Calculated properties

[HSE06] HgS2Tl4(100) surface (P-1, no. 2), 15.5 Å slab: theoretical lowest direct bandgap = 1.804 eV
[MS-B86bl] Au3BiIn3Sb2 (P3m1, no. 156) (remark: doubtful: it includes the strain energy of another functional's geometry): formation energy = -0.15 eV atom⁻¹
[TASK] Ag8As(100) surface (I4/mmm, no. 139), 17.3 Å slab: vacuum work function = 3.55 eV
[r²SCAN] Ti5VSn2O2 (Amm2): theoretical band gap = 0.00 eV
[HSE06] AuSbTe (C2/c, no. 15), Bi dopant on a Te site (BiTe), 1 of 12 replaced: theoretical largest Eg near the Fermi energy = 0.280 eV, theoretical HOMO-LUMO energy gap ΔEHL = 0.000 eV
[SG4] C4NZr5(010) surface (Immm, no. 71), 9.3 Å slab (remark: doubtful: it includes the strain energy of another functional's geometry): E_surf = 1.82 J m⁻²
[HISS] Ni3PtZn4 (Pmmm, no. 47): DOS within ~0.4 eV of EF = 0.213 states/eV per atom
[r²SCAN] CuGa2V (P4/mmm, no. 123), neutral vanadium on the Ga site, simulation box of 32 atoms: avg. 1NN radial relaxation around the defect (+ outward, − inward) = -0.021 angstrom, displacement d_max of the most displaced host atom = 0.066 angstrom
[LDA] ordered Cd0.6Zn0.4S0.4Te0.6 (R3m, no. 160): theoretical band gap = 0.00 eV
[rigid-ion Morse (force field)] SiGeO4 (C2): cell volume per atom = 13.4 A^3/atom
[HSE06] Ag2Au2La(101) surface (I4/mmm, no. 139), 11.5 Å slab (remark: doubtful: it includes the strain energy of another functional's geometry): E_surf = 0.97 J m⁻²
[HISS] F8HfSn2, Ga dopant on a Sn site (GaSn) in a sheet, 1 of 8 replaced: theoretical largest Eg near the Fermi energy = 3.203 eV, theoretical HOMO-LUMO energy gap ΔEHL = 3.203 eV, net μ_spin per cell = 1 Bohr magnetons, maximum site-projected spin moment = 0.239 Bohr magnetons
[BLYP] AlFe2W(110) surface (P4/mmm, no. 123), 16.1 Å slab: DOS within ~0.2 eV of EF = 0.705 states/eV per atom
[OFR2] AgMg2Sc3 (P4/mmm, no. 123), neutral Mg-site vacancy (VMg), 24-atom supercell, elemental reference states (remark: doubtful: it includes the strain energy of another functional's geometry): E_f = 1.89 eV
[HSE06] zinc-blende BeS (F-43m), Pd substituting for Be, 1 in 27: theoretical largest Eg near the Fermi energy = 1.917 eV, net μ_spin per cell = 2 Bohr magnetons, maximum site-projected spin moment = 0.946 Bohr magnetons; vs lab value: undoped BeS (F-43m): band gap 5.5 eV
[GAM] CaIn2Ir(010) surface (Cmcm, no. 63), 10.4 Å slab (remark: doubtful): DOS within ~0.2 eV of EF = 0.527 states/eV per atom